transition-state theory on optB88-vdW//r2SCAN+rVV10 (no better than guessing on published processes) run on Ru(0001) (clean) vs. a-Al2O3 (7.2 F per nm²), initial uptake of (1-ethyl-1,4-cyclohexadiene)(ethylbenzene)ruthenium with no inhibitor, precursor gas at 10 Pa (remark: r2SCAN+rVV10 missed its lab check on sticking probabilities; first steps on ideal surfaces, not a film's selectivity; one patch of a glass that a learned potential made; the limits are for a further step that takes 1 s or no time; the slab has a lower form; this approach missed its lab check on selectivity; uptake on Ru(0001) may be too high; uptake on fluorinated Al2O3 is rough) finished: lower limit of the log₁₀ uptake-rate ratio, Ru(0001) to fluorinated Al2O3, at 150 °C = 0.0, upper limit of log10[r(Ru(0001))/r(F-terminated Al2O3)] at 150 °C = 10.1